formula  space group  system  theory  remark  formation energy [eV]
Mg₆TiO₈  Fm-3m  Tiᵢ[0] defect, 30-atom supercell, elemental reference states  r2SCAN+rVV10  -  0.25
Ag₂RhBr₆  P-31m  V_Br[0] defect, 27-atom supercell, elemental reference states  r2SCAN+D3(BJ)  -  1.58
TiRh₂Si  I4/mmm  Ti_Si[0] defect, 32-atom supercell, elemental reference states  HSE06  doubtful: it includes the strain energy of another functional's geometry  1.30
B5N3P2  Imm2  neutral B-on-P antisite, 70-atom cell, from the pure elements  r2SCAN+D3(BJ)  doubtful: it includes the strain energy of another functional's geometry  0.82
ZnAs₂  I4₁22  As_Zn[0] defect, 24-atom simulation cell, Zn-rich chemical potentials  PBEsol  doubtful  1.77
La₂AgCu₄Ge₃  P-4m2  V_Ge[0] defect (5-fold site), 30-atom supercell, elemental reference states  r²SCAN  -  1.70
MgZn2O3  P-3m1  neutral Zn vacancy, 24-atom cell, from the pure elements  r²SCAN  -  5.25
VB₂F₈  C2/m  Bᵢ[0] defect, 33-atom supercell, elemental reference states  r2SCAN+D3(BJ)  -  3.37